r2SCAN+D3(BJ) run on ordered Sn0.5Ge0.5Se2 [P2/m], sheet, 1L finished: electron affinity = 5.6 eV
v2-sregTM run on ThC, (001) film, thickness ~8 Å, Nb replacing the outermost Th atoms finished: work function = 4.3 eV